Computed values

r2SCAN+rVV10 gives the WCoGe(10$\bar{1}$0) surface in P$\bar{6}$2m (20.7 Å film) (remark: doubtful: it includes the strain energy of another functional's geometry) a surface energy per unit area of 2.68 J m-2.

HSE12s predicts that the Ti$_3$Cu$_2$Ga(101) surface in P4/mmm (10.8 Å film) (remark: doubtful: it includes the strain energy of another functional's geometry) has a surface energy per unit area of 2.06 J m-2.

PET-OMAD-S (machine-learned potential) predicts that the (110) surface of Y5PtZn4 in P4/mmm (5.0 Å film) has a surface energy per unit area of 1.04 J m-2.

MACE-MPA-0 (machine-learned potential) gives the Mn$_3$Sn$_2$(10$\bar{1}$1) surface in R$\bar{3}$m (4.5 Å film) (remark: not the ground state) a surface energy per unit area of 1.01 J m-2.

DFT (PBEsol) gives the Pd$_6$Cu$_5$Ge(010) surface in Cmmm (18.9 Å film) a surface energy per unit area of 1.73 J m-2.

PET-OMat-S (machine-learned potential) predicts that the BaWN$_3$(001) surface in C2/m (12.4 Å film) has a surface energy per unit area of 1.00 J m-2.

HSE06 hybrid DFT predicts that the Pt$_2$Cu(0001) surface in R$\bar{3}$m (13.2 Å film) (remark: doubtful: it includes the strain energy of another functional's geometry) has a surface energy per unit area of 0.95 J m-2.

HSE06 hybrid DFT gives the Zr$_3$NiCu$_2$Al$_3$(10$\bar{1}$0) surface in P$\bar{6}$2m (22.5 Å film) (remark: doubtful: it includes the strain energy of another functional's geometry) a surface energy per unit area of 2.11 J m-2.

HSE06 hybrid DFT gives the SnGe$_4$SSe$_4$(11$\bar{2}$0) surface in R3m (7.9 Å film) a surface energy per unit area of 0.19 J m-2.

r2SCAN meta-GGA gives the (110) surface of ScZrRh2 in Fm-3m (4.6 Å film) a surface energy per unit area of 1.53 J m-2.

r2SCAN meta-GGA predicts that the Mn$_3$Fe$_3$Ni$_4$(110) surface in P4/mmm (6.9 Å film) (remark: doubtful: it includes the strain energy of another functional's geometry) has a surface energy per unit area of 1.78 J m-2.

TM predicts that the CaLaPd$_4$Ga$_2$(11$\bar{2}$0) surface in P$\bar{6}$m2 (4.4 Å film) (remark: doubtful: it includes the strain energy of another functional's geometry) has a surface energy per unit area of 1.28 J m-2.